Computed values

With MS2, we obtain for Ir2MoZr3 (space group Cmmm) an electronic density of states near the Fermi level (within about 0.2 eV) of 0.448 states/eV per atom.